Computed values

[HSE06 (relaxed in HSE06)] Cl on O's site in amorphous InGaZnO4 of low density (5.53 g/cm³), at an O site originally bonded to Ga at 1.81 Å, Ga at 1.90 Å, In at 2.14 Å (remark: a learned potential made the glass; not checked against measurements; one site in one model): reaction energy for filling the oxygen vacancy with ½Cl2 (charge state 0 → +1, Fermi level at the CBM, negative if favorable) = -1.64 eV, reaction energy for filling the oxygen vacancy with ½Cl2 (charge state +2 → +1, Fermi level at the CBM, negative if favorable) = -1.41 eV